Calculated properties

NiRuSi₄ in No. 123 was studied in MACE-MPA-0 (machine-learned potential) (remark: doubtful: it relaxed to a cell whose proportions differ from the given one's by over 8%), where its G_H equals 27.00 GPa, its Hill-averaged Young's modulus equals 76.88 GPa, its elastic tensor component C11 equals 226.7 GPa, its elastic tensor component C12 equals 122.0 GPa, its elastic tensor component C13 equals 151.0 GPa and its elastic tensor component C33 equals 207.2 GPa. Within PET-OMAD-S+D3(BJ) (machine-learned potential), ordered Hf₀.₅Zr₀.₅Se₂ in No. 164 (ε_biax = -1% in the (0001) plane) is found to have a lowest optical-branch frequency at the BZ center (negative for an imaginary mode) of 36.54 cm-1.